First-principles data

## methylated a-SiO2 slab modeling SiOCH, bearing 2.8 Si-CH3 groups and 1.4 OH groups per nm², reaction O-H* + Ru(EtCp)(NC4H4) → O-Ru(EtCp)* + pyrrole (Ru(EtCp)(NC4H4) = (ethylcyclopentadienyl)(pyrrolyl)ruthenium) at a full inhibitor layer of bis(dimethylamino)dimethylsilane (bound by SiMe2(NMe2)2 + H* → SiC4H12N* + C2H7N; 0.7 per nm²), 1.45 nm² cell, gas at 10 Pa
transition-state theory on rev-vdW-DF2//r2SCAN+rVV10 results
remark: not checked against measurements; from a constrained structure, not a true saddle; one patch of a glass that a learned potential made; the slab may have a lower form; the true top may be higher; with estimated vibrations
log10 of the net rate per site in s⁻¹, ignoring competing reactions (150 °C): -12.9
log10 of the net rate per site in s⁻¹, ignoring competing reactions (250 °C): -9.8
log10 of the net rate per site in s⁻¹, ignoring competing reactions (350 °C): -8.0

## In-Ga-Zn oxide (amorphous, 5:1:6 metal atomic ratio), O vacancy (charge +1; the missing O was bonded to 3 In and 1 Zn; nearest metals Zn at 1.8 Å, In at 2.3 Å, In at 2.5 Å, In at 2.8 Å and In at 2.9 Å)
r2SCAN meta-GGA results
remark: not checked against measurements; a learned potential made the glass; it may ionize in a larger cell; this form is never the stable one in HSE06
standard deviation of the whole ESR pattern from In, Ga and H hyperfine splittings: 121.7 mT
standard deviation of the whole ESR pattern from In, Ga and H hyperfine splittings (without the nucleus that adds most): 22.8 mT
participation ratio of the spin (as a share of a cell of about 160 atoms): 0.086

## amorphous-phase InGaZnO4, O atom (of a hydroxyl; neighbours Zn at 1.94 Å (which has 4 O), In at 2.14 Å (6 O), Zn at 2.14 Å (5 O); H at 0.986 Å; 0.99 Å from the defect) at interstitial H (charge +1; as a hydroxyl; nearest metals In at 2.4 Å, Zn at 2.5 Å, Zn at 2.6 Å, In at 2.6 Å and Ga at 2.7 Å)
LAK ΔSCF on r2SCAN geometries results
remark: a learned potential made the glass; without the cell's charged background, about 0.2 eV higher per unit of positive charge
core-level O 1s binding-energy shift (relative to its element's mean in the defect-free film): 1.77 eV

## β-Si3N4 [P63/m], interstitial nitrogen (N_i), net spin 1 μB at charge +2 and 0 μB at charge +1
HSE06 hybrid DFT results
remark: such values missed their lab check
effective phonon energy (charge +2, along the +2/+1 configuration coordinate): 39 meV
relaxation energy (charge +1, from the geometry of charge +2): 1.23 eV
Huang Rhys factor (charge +1, from the geometry of charge +2): 21
effective phonon energy (charge +1, along the +2/+1 configuration coordinate): 54 meV
emission width at 0 K (electron capture at charge +2): 0.46 eV

## clean Mo(110), Si atom (in SiH; bonded to H, and to 4 Mo of the surface) of reacted SiH4 (split into SiH (on Mo) and 3 × H (on Mo)), coverage 0.89 per nm²
RPBE ΔSCF on r2SCAN+rVV10 geometries results
remark: not checked against measurements; other products may be lower
core-level Si 2p3/2 binding-energy shift (relative to Si bonded to 4 H in gaseous SiH4, after adding the adsorbate-free surface's work function): -3.66 eV

## clean Ru(0001), reaction Ta(NMe2)5 → C10H29N5Ta* + H* (by C-H scission; Ta(NMe2)5 = pentakis(dimethylamido)tantalum) at a full inhibitor layer of bis(dimethylamino)dimethylsilane (bound by SiMe2(NMe2)2 → SiC6H17N2* + ½ H2; 1.9 per nm²), less one molecule per cell,, 1.57 nm² cell
r2SCAN+rVV10 results
Bader charge of the reacting Ru atom at the transition state: 0.05 e
Bader charge of the reacting C atom at the transition state: 0.27 e
Bader charge of the reacting H atom at the transition state: -0.08 e

## clean Si(111)-2×2 with adatoms, band of the Si-H stretch of SiH bonded to four Si (one mode per cell) at the reacting site after the step PH3(g) → PH2* + H* (at an adatom and the nearest rest atom (bare Si and bare Si)), 1.5 nm² cell
rev-vdW-DF2 results
remark: not checked against measurements; the product may have lower forms
infrared intensity (per cell, field normal to the surface): 49 km/mol

## amorphous In-Ga-Zn oxide (In:Ga:Zn = 1:2:1), O atom (bonded to 2 Ga and 1 Zn at 1.85 to 2.04 Å), defect-free, quenched sample 4
r2SCAN with semicore states results
remark: such values missed their lab check; a learned potential made the glass
quadrupole coupling C_Q of ¹⁷O: 4.47 MHz